Calculated properties

DD-RSH-CAM predicts that arsenic incorporated on the zinc sublattice (As_{Zn}) in zinc orthosilicate (space group I-42d) (on 1 of 8 sublattice sites) has a computed gap between filled and empty levels of 3.850 eV, a net spin moment of the cell of 1 μB and a largest spin moment on one atom of 0.452 μB.

HSE06 hybrid DFT gives YMoN3 (space group Ama2) a computed band gap of 2.02 eV.

r2SCAN meta-GGA predicts that the neutral nitrogen vacancy (V_{N}) (site 3 of 6) in W5MoN6 (space group P3m1) (48 atoms per supercell) has a density of states within about 0.4 eV of the Fermi level of 0.642 states/eV per atom.

mBEEF gives the K2MgGeS4 (100) surface (space group I-42m) (film 3.8 angstroms in thickness) an ionization energy of 6.31 eV.

r2SCAN meta-GGA predicts that the Sc3TeSe (010) surface (space group P21/m) (film 5.8 angstroms in thickness) (remark: doubtful: the cell's symmetry or starting geometry may have kept it from a lower structure) has a density of states within about 0.2 eV of the Fermi level of 1.232 states/eV per atom.

MACE-MPA-0 (machine-learned potential) gives MnGaB (space group Cmmm) (remark: without LO-TO splitting) a highest zone-center phonon of 767 cm⁻¹.

EV93 gives BaSrS2O8 (space group P-3m1) a computed widest gap near the Fermi level of 5.341 eV and a computed gap between filled and empty levels of 5.341 eV.

HSE06 hybrid DFT predicts that a neutral magnesium self-interstitial (Mg_{i}) in Ba2MgP2 (space group Ibam) (30 atoms per supercell) has a computed widest gap near the Fermi level of 1.480 eV and a computed gap between filled and empty levels of 0.000 eV.

HSE06 hybrid DFT predicts that bismuth incorporated on the niobium sublattice (Bi_{Nb}) in niobium(II) sulfide (space group P-3m1) (on 1 of 18 sublattice sites) has a substitution energy of 4.61 eV.

r2SCAN+rVV10 predicts that a sheet of SnGeSe3 (space group P21/c) (2 layers) has a hole mass (harmonic mean over directions) of 0.562 m_e.

HSE06 hybrid DFT predicts that the (10-10) surface of Ru2RhAl3 (space group P-3m1) (10.9 Å film) has a work function of 4.46 eV.

HSE06 hybrid DFT predicts that Zn substituting for Hg in a sheet of CdHgTe2 (1 in 8) has an electron affinity of 3.57 eV.

HSE06 hybrid DFT predicts that the Li6AsSb (11-20) surface (space group P-6m2) (film 9.0 angstroms in thickness) has a computed smallest direct gap of 1.348 eV.

HSE06 hybrid DFT predicts that the CoCu2Al3 (11-20) surface (space group P3m1) (film 6.8 angstroms in thickness) (remark: doubtful) has a spin polarisation near the Fermi level of 11.85 %.

HSE06 hybrid DFT gives Co4In3Sn4Pb (space group Amm2) (remark: doubtful: it includes the strain energy of another functional's geometry) an energy of mixing from CoInSn and CoSnPb in the P4/mbm structure of -2.357 meV/atom.

BEEF-vdW predicts that niobium incorporated on the gold sublattice (Nb_{Au}) in A15 Ta3Au (6.25% Nb doping) has a density of states within about 0.4 eV of the Fermi level of 1.070 states/eV per atom.